Calculations on monoclinic B$_{4}$Ta$_{2}$TiV (P2/m) (in the Ta$_{2}$TiVC$_{4}$ lattice) with DFT (PBEsol) yield an average DOS within approximately ±0.2 eV of the Fermi level of 0.251 states/eV per atom.

With DFT-LDA, we obtain for NiAl3 (R-3m) an average DOS within approximately ±0.2 eV of the Fermi level of 0.296 states/eV per atom and an average v$_{F}$ of 6.907 10⁵ m/s.

Calculations on simple cubic arsenic with MS2 (remark: doubtful) yield an average DOS within approximately ±0.2 eV of the Fermi level of 0.434 states/eV per atom.

Calculations on CsCl-type CoTi with r2SCAN+rVV10 yield an average DOS within approximately ±0.2 eV of the Fermi level of 0.614 states/eV per atom, an average v$_{F}$ of 4.126 10⁵ m/s and a highest spin magnetic moment among all atomic sites of 1.363 Bohr magnetons.

With r2SCAN meta-GGA, we obtain for W2MoSi6 (C2/m) (-1% biaxial strain in the (010) plane) an average DOS within approximately ±0.2 eV of the Fermi level of 0.069 states/eV per atom, a strain energy E$_{s}$ of 4.770 meV atom⁻¹ and a mean biaxial stress (tension positive) of -5.686 GPa.

With DFT (PBEsol), we obtain for alpha-ditungsten carbide (P$\bar{3}$m1) (biaxial ε$_{∥}$ = +0.8%, (0001) plane) an average DOS within approximately ±0.2 eV of the Fermi level of 0.457 states/eV per atom, an average v$_{F}$ of 6.933 10⁵ m/s, a strain energy E$_{s}$ of 2.268 meV atom⁻¹ and a mean biaxial stress (tension positive) of 3.418 GPa.

Calculations on rhombohedral Hf$_{3}$N$_{4}$Ta (R$\bar{3}$m) (at p = 1.5 GPa) with vdW-DF-cx yield an average DOS within approximately ±0.2 eV of the Fermi level of 0.341 states/eV per atom.

Calculations on fluorite-type CoSi2 (Fm-3m) (+0.5% uniaxial strain along [111]) with DFT (PBEsol) yield an average DOS within approximately ±0.2 eV of the Fermi level of 0.338 states/eV per atom, an average v$_{F}$ of 7.595 10⁵ m/s, a strain energy E$_{s}$ of 0.258 meV atom⁻¹ and a σ$_{uniaxial}$ (tensile > 0) of 1.296 GPa.